Within MACE-MPA-0 (machine-learned potential), Sn2FeLa (space group Cmcm, no. 63) is found to have a ΔH_f of -0.38 eV per atom. Tl2Pd3SeS (space group R3m, no. 160) was studied in BLYP (remark: doubtful: it includes the strain energy of another functional's geometry), where its ΔH_f equals -0.20 eV per atom. Ge2H7NS (space group Cc) was studied in HSE06 hybrid DFT (remark: doubtful: it includes the strain energy of another functional's geometry), where its ΔH_f equals -0.11 eV per atom. Within HSE06 hybrid DFT, CdAg2SiSe2Te2 (space group Cm, no. 8) is found to have a ΔH_f of -0.37 eV per atom. Within DFT (PBEsol), Al6MoNb (space group Cmmm, no. 65) is found to have a ΔH_f of -0.35 eV per atom. AlBiS2 (space group P2/c) was studied in PET-OMAD-S (machine-learned potential), where its ΔH_f equals -0.81 eV per atom. ordered Ge2.5Si1.5C3 (space group Cm, no. 8) was studied in DFT (PBEsol), where its ΔH_f equals 0.44 eV per atom. CaCu3Si2 (space group P6/mmm) was studied in DFT-LDA (remark: doubtful: it includes the strain energy of another functional's geometry), where its ΔH_f equals -0.27 eV per atom. Within AM05, CrGe2 (space group P6_222, no. 180) (remark: doubtful: it includes the strain energy of another functional's geometry) is found to have a ΔH_f of -0.03 eV per atom. Within HSE06 hybrid DFT, SnGd4PTe2 (space group P2/m, no. 10) (remark: doubtful: it includes the strain energy of another functional's geometry) is found to have a ΔH_f of -1.44 eV per atom. ordered GaTe0.25S0.75 (space group Pm, no. 6) (P1 ordered phase, 39% dissimilar pairs) was studied in rev-vdW-DF2, where its ΔH_f equals -0.60 eV per atom. TiLa2MgO6 (space group R-3, no. 148) was studied in MACE-MPA-0 (machine-learned potential), where its ΔH_f equals -3.42 eV per atom. ordered Sn0.5Ge0.5Se0.125S0.125Te0.75 (space group P-1, no. 2) was studied in r2SCAN meta-GGA, where its ΔH_f equals -0.15 eV per atom. Within DFT (PBEsol), Fe3B (space group I-42m) is found to have a ΔH_f of -0.26 eV per atom. Within DFT-LDA, NaKRbP (space group P6_3mc, no. 186) is found to have a ΔH_f of -0.32 eV per atom. BiAuO2 (space group P6_3/mmc, no. 194) was studied in RPA@r2SCAN, where its ΔH_f equals -0.72 eV per atom. Within DFT (PBEsol), Hg3Mg4S6Se (space group R3m, no. 160) is found to have a ΔH_f of -0.85 eV per atom. AlGeTe3 (space group P2_1/m, no. 11) was studied in DFT (PBEsol), where its ΔH_f equals -0.16 eV per atom. Within r2SCAN+SOC, ZnRu4Nb3 (space group R-3m, no. 166) is found to have a ΔH_f of -0.37 eV per atom. GaMn2WB4 (space group Pmmm, no. 47) was studied in PET-OMat-S (machine-learned potential), where its ΔH_f equals -0.27 eV per atom. ordered SnS0.2Se0.6Te0.2 (space group I4mm, no. 107) was studied in AM05 (remark: doubtful: it includes the strain energy of another functional's geometry), where its ΔH_f equals -0.41 eV per atom. Within optB86b-vdW, RuTa (space group Imma, no. 74) (remark: doubtful: it includes the strain energy of another functional's geometry) is found to have a ΔH_f of -0.22 eV per atom. Ga3AlNBi3 (space group Pmm2, no. 25) was studied in HSE06 hybrid DFT, where its ΔH_f equals 0.12 eV per atom. Al4Ga2As3N3 (space group P3m1, no. 156) was studied in DFT (PBEsol), where its ΔH_f equals -0.46 eV per atom. rhombohedral AlBiO3 was studied in MACE-MPA-0 (machine-learned potential), where its ΔH_f equals -2.23 eV per atom. Within PET-OMat-S (machine-learned potential), Pd3Y2Mg (space group P4/mmm, no. 123) is found to have a ΔH_f of -0.82 eV per atom. InCoFe (space group I4mm, no. 107) was studied in WC, where its ΔH_f equals 0.11 eV per atom. CH8N4O4Te (space group P-1, no. 2) was studied in r2SCAN+D4 (remark: doubtful: it includes the strain energy of another functional's geometry), where its ΔH_f equals -0.51 eV per atom. In2CuAu3 (space group P3m1, no. 156) was studied in optB88-vdW (remark: doubtful: it includes the strain energy of another functional's geometry), where its ΔH_f equals 0.09 eV per atom. Within MACE-MPA-0+D3(BJ) (machine-learned potential), ordered GeS1.5Se0.5 (space group Cm, no. 8) is found to have a ΔH_f of -0.35 eV per atom. CsAuBr2I (space group I4/mmm) was studied in DFT (PBEsol), where its ΔH_f equals -0.97 eV per atom. Within r2SCAN meta-GGA, AlFeV7Ta3 (space group P3m1, no. 156) is found to have a ΔH_f of -0.10 eV per atom.